Simulation summary

According to r²SCAN with HSE06 band edges, a native Ba interstitial (Baᵢ) in barium titanium nitride (Ba₄TiN₄) [No. 2] (remark: further charges may be stable) has a (2+/+) defect level above the top of the valence band of 0.99 eV and a (2+/+) defect level below the bottom of the conduction band of 0.68 eV.
According to r²SCAN with HSE06 band edges, N on Al's site in GaAl7N8 [Cm] (site 4b at 0.25 0.25 0.5) (remark: further charges may be stable) has a (2+/+) defect level above the top of the valence band of 1.08 eV, a (2+/+) defect level below the bottom of the conduction band of 4.15 eV, a (+/0) defect level above the top of the valence band of 2.38 eV, a (+/0) defect level below the bottom of the conduction band of 2.85 eV, a (0/-) defect level above the top of the valence band of 2.77 eV and a (0/-) defect level below the bottom of the conduction band of 2.46 eV.
According to DD-RSH-CAM, O on P's site in Ca6Bi2AsP [P21/c] has a (+/0) defect level above the top of the valence band of 1.49 eV and a (+/0) defect level below the bottom of the conduction band of 0.00 eV.
At the HSE06 level, Se on S's site in Sb8Se3S9 [P-1] (site 2i at 0.06 0.06 0.38) shows a (2+/0) defect level above the top of the valence band of 0.16 eV, a (2+/0) defect level below the bottom of the conduction band of 1.52 eV, a (0/2-) defect level above the top of the valence band of 1.52 eV and a (0/2-) defect level below the bottom of the conduction band of 0.16 eV.